DFT results

Q: What does r2SCAN meta-GGA give for O vacancy in the vicinity of the a-SiO₂/a-La₂O₃ interface (3.3 Å into the amorphous SiO2 from interface 1, at a site bonded to 2 Si) (remark: one site in one model; one charge is only metastable; the same calculation in HSE06 missed its lab check)?
A: The transition level above valence band of amorphous La2O3 (+2/0) is -0.03 eV and the transition level above valence band of amorphous La2O3 (+1/0) is -0.36 eV.

Q: What does HSE06 hybrid DFT give for O vacancy in the vicinity of the a-HfO₂/a-La₂O₃ interface (2.3 Å into the amorphous HfO2 from interface 1, at a site bonded to 3 Hf) (remark: one site in one model; not converged with the cell's size; a lower structure may be missing; this method missed its lab check)?
A: The transition level above valence band of amorphous La2O3 (+2/+1) is 3.25 eV, the transition level below conduction band of amorphous La2O3 (+2/+1) is 1.47 eV, the transition level above valence band of amorphous HfO2 (+2/+1) is 3.93 eV and the transition level below conduction band of amorphous HfO2 (+2/+1) is 1.62 eV.